Computed values

When the gas-phase dissociative electron attachment e⁻ + MnF → Mn + F⁻ is calculated with B2GP-PLYP-D3(BJ)//ωB97X-D3(BJ) (remark: not checked against measurements), the thermochemical threshold at 0 K is 1.15 eV.
We ran CCSD(T)//ωB97X-D3(BJ) on the gas-phase reaction e + Ru(PH<sub>3</sub>) → Ru⁺ + PH<sub>3</sub> + 2e (remark: not checked against measurements; a species has a lower, rearranged form; an atom's spin-orbit lowering may be too small) and found that its thermochemical threshold at 0 K is 8.36 eV.
When the gas-phase dissociative ionization e⁻ + Zn(OtBu) → Zn + OtBu⁺ (rearranged) + 2 e⁻ is calculated with ωB97M-V//ωB97X-D3(BJ) (remark: not checked against measurements; unsure, as CCSD(T) disagrees), the thermochemical threshold at 0 K is 7.04 eV.
We ran PBE0-D3(BJ)//ωB97X-D3(BJ) on the gas-phase dissociative ionization e⁻ + InMe2Br → InMe2 + Br⁺ + 2 e⁻ (remark: not checked against measurements) and found that its thermochemical threshold at 0 K is 15.53 eV.
We ran r²SCAN-D4//ωB97X-D3(BJ) on electron-impact ion-pair formation from gas-phase Mo(O)H giving MoO⁺ and H⁻ (remark: not checked against measurements; a ground state's spin is unsure) and found that its thermochemical threshold at 0 K is 9.88 eV.
When the reaction (CH<sub>2</sub>SiH<sub>3</sub>)<sub>2</sub>(g) + e⁻ → SiH<sub>3</sub>CH<sub>2</sub>CH<sub>2</sub>(g) + SiH<sub>3</sub>⁺(g) + 2e⁻ (parent molecule: 1,4-disilabutane) is calculated with CCSD(T)//ωB97X-D3(BJ) (remark: not checked against measurements), the thermochemical threshold at 0 K is 11.60 eV.
We ran ωB97M-V//ωB97X-D3(BJ) on the gas-phase dissociative electron attachment e⁻ + AsH(tBu) → AsH⁻ + tBu (remark: not checked against measurements) and found that its thermochemical threshold at 0 K is 1.17 eV.
When the reaction SiH(NSi<sub>2</sub>H<sub>6</sub>)(g) + e⁻ → Si(NSi<sub>2</sub>H<sub>6</sub>)⁻(g) + H(g) is calculated with B2GP-PLYP-D3(BJ)//ωB97X-D3(BJ) (remark: not checked against measurements), the thermochemical threshold at 0 K is 2.30 eV.
When electron-impact ion-pair formation from gas-phase HfF(NH<sub>3</sub>) giving Hf(NH<sub>3</sub>)⁺ and F⁻ is calculated with CCSD(T)//ωB97X-D3(BJ) (remark: not checked against measurements; spin-contaminated), the thermochemical threshold at 0 K is 9.18 eV.
We ran B2GP-PLYP-D3(BJ)//ωB97X-D3(BJ) on the gas-phase dissociative ionization e⁻ + ZrCl4(C2H4) → ZrCl4⁺ + C2H4 + 2 e⁻ (remark: not checked against measurements) and found that its thermochemical threshold at 0 K is 11.54 eV.
We ran ωB97M-V//ωB97X-D3(BJ) on the gas-phase dissociative electron attachment e⁻ + RhCp(thf) → Rh(thf)⁻ (as loosely held pieces) + Cp (thf: tetrahydrofuran) (remark: not checked against measurements) and found that its thermochemical threshold at 0 K is 2.78 eV.
We ran r²SCAN-D4//ωB97X-D3(BJ) on dissociative electron capture by gaseous GaCl<sub>2</sub>(AsH<sub>3</sub>) to give GaCl(AsH<sub>3</sub>) + Cl⁻ (remark: not checked against measurements) and found that its thermochemical threshold at 0 K is -1.06 eV.